DFT results

1. bare Mo(110), reaction Ru(EtCp)2 → Ru(EtCp)* + EtCp* (Ru(EtCp)2 = bis(ethylcyclopentadienyl)ruthenium) at a full inhibitor layer of acetic acid (bound by AcOH → C2H3O* + O* + ½ H2; 3.9 per nm²), 1.54 nm² cell, gas at 10 Pa: transition-state theory on optB88-vdW//r²SCAN+rVV10 (remark: not checked against measurements; a product has no bond to the surface, and might desorb; from a constrained structure, not a true saddle; its electronic state is in doubt; the product can fall back, so it assumes a further step that takes 1 s; the top may be a constrained point on the way into the layer; with estimated vibrations) log10(net TOF / s⁻¹) at 150 °C, without competing reactions -16.4, log10(net TOF / s⁻¹) at 250 °C, without competing reactions -13.6, log10(net TOF / s⁻¹) at 350 °C, without competing reactions -13.1
2. hydroxylated m-ZrO2(-111) slab carrying 4.5 bridging OH per nm², reaction [C4H9S]* + HfCl4 → Cl* + [C4H9S]HfCl3 at a full inhibitor layer of butanethiol (bound by BuSH + OH* → C4H9S* + H2O; 3.0 per nm²), 1.33 nm² supercell, gas pressure 10 Pa: transition-state theory on optB88-vdW//r²SCAN+rVV10 (remark: not checked against measurements; no saddle was found; the adsorbed product is only the whole precursor, with a bridging ligand; the products lie above the transition state; with estimated vibrations) log10(net TOF / s⁻¹) at 150 °C, without competing reactions -18.9, log10(net TOF / s⁻¹) at 250 °C, without competing reactions -11.5, log10(net TOF / s⁻¹) at 350 °C, without competing reactions -6.5
3. amorphous SiO2 surface with an OH density of 4.1 nm⁻², reaction [C2H5O]* + MoF6 → F* + [C2H5O]MoF5 at a full inhibitor layer of ethanol (bound by EtOH + OH* → C2H5O* + H2O; 3.4 per nm²), less one molecule per cell,, 1.45 nm² supercell, gas pressure 10 Pa: transition-state theory on rev-vdW-DF2//r²SCAN+rVV10 (remark: not checked against measurements; one patch of a glass that a learned potential made; the slab has a lower form; with estimated vibrations) log10(net TOF / s⁻¹) at 250 °C, without competing reactions -10.8, log10(net TOF / s⁻¹) at 400 °C, without competing reactions -8.6, log10(net TOF / s⁻¹) at 550 °C, without competing reactions -7.2
4. amorphous MoO3 with 4.1 × 10¹⁴ OH/cm² (model of Mo native oxide), reaction C3H9Si* + H2O → C3H10OSi + H* at a full inhibitor layer of (dimethylamino)trimethylsilane (bound by SiMe3(NMe2) + H* → SiC3H9* + C2H7N; 2.7 per nm²), 1.46 nm² supercell, gas pressure 10 Pa: transition-state theory on ωB97M-V//r²SCAN+rVV10 (remark: r2SCAN+rVV10 missed its lab check on layers' densities and losses; an approximate top, which may be no true saddle; one patch of a glass that a learned potential made; the loss may only thin the layer; with estimated vibrations) log10(net TOF / s⁻¹) at 150 °C, without competing reactions -9.9, log10(net TOF / s⁻¹) at 250 °C, without competing reactions -7.9, log10(net TOF / s⁻¹) at 350 °C, without competing reactions -6.5, log10(net TOF / s⁻¹) at 450 °C, without competing reactions -5.5
5. TiN(111), with a full layer of O in the places of the next N, and H on one O in three, reaction O-H* + MoOF4 → O-MoF4(OH)*, 0.93 nm² cell, gas at 10 Pa: transition-state theory on optB88-vdW//r²SCAN+rVV10 (remark: r2SCAN+rVV10 missed its lab check on sticking probabilities; crowded by its periodic images; the adsorbed molecule is an ion; the product can fall back, so it assumes a further step that takes 1 s) log10(net TOF / s⁻¹) at 150 °C, without competing reactions -5.0, log10(net TOF / s⁻¹) at 250 °C, without competing reactions -4.2, log10(net TOF / s⁻¹) at 350 °C, without competing reactions -4.3, log10(net TOF / s⁻¹) at 450 °C, without competing reactions -5.5
6. bare Ru(0001), reaction HfCp(OMe)3 → C8H13HfO3* + H* (by C-H scission; HfCp(OMe)3 = (cyclopentadienyl)trimethoxohafnium) at a full inhibitor layer of butanethiol (bound by BuSH → C4H9S* + ½ H2; 5.7 per nm²), 1.57 nm² cell, gas at 10 Pa: transition-state theory on rev-vdW-DF2//r²SCAN+rVV10 (remark: not checked against measurements; from a constrained structure, not a true saddle; the final products' energy is unknown; the inhibitors move aside, over an unknown barrier; with estimated vibrations) log10(net TOF / s⁻¹) at 150 °C, without competing reactions -51.0, log10(net TOF / s⁻¹) at 250 °C, without competing reactions -42.4, log10(net TOF / s⁻¹) at 350 °C, without competing reactions -36.6
7. bare Cu(110), reaction H2 → H* + H*, 1.08 nm² cell, gas at 10 Pa: transition-state theory on r²SCAN+rVV10 (remark: this method missed its lab check on barriers; assumes that the H is carried off) log10(net TOF / s⁻¹) at 150 °C, without competing reactions 0.2, log10(net TOF / s⁻¹) at 250 °C, without competing reactions 0.8, log10(net TOF / s⁻¹) at 350 °C, without competing reactions 1.2, log10(net TOF / s⁻¹) at 450 °C, without competing reactions 1.5
8. amorphous TiO2 surface with an OH density of 4.1 nm⁻², reaction C6H11O* + H* → C6H12O at a full inhibitor layer of 3-hexyne (bound by hexyne + H* → C6H11*; 2.7 per nm²), 1.46 nm² periodic slab model: transition-state theory on ωB97M-V//r²SCAN+rVV10 (remark: r2SCAN+rVV10 missed its lab check on layers' densities and losses; one patch of a glass that a learned potential made; the loss may only thin the layer) log10(net TOF / s⁻¹) at 150 °C, without competing reactions -6.3, log10(net TOF / s⁻¹) at 250 °C, without competing reactions -1.5, log10(net TOF / s⁻¹) at 350 °C, without competing reactions 1.8, log10(net TOF / s⁻¹) at 450 °C, without competing reactions 4.2